When monoclinic As1 Au2 Ga2 P2 Sb1 [P2, no. 3] is calculated with DFT-r2SCAN, the Au-site bond length averaged over the 4 nearest neighbours is 2.521 angstrom.

We ran DFT-PBEsol on monoclinic Au2 Hg1 S1 Se3 Sn1 [Cm, no. 8] (using the Ag2HgSnSSe3 cell parameters) and found that its Au-site bond length averaged over the 4 nearest neighbours is 2.586 angstrom.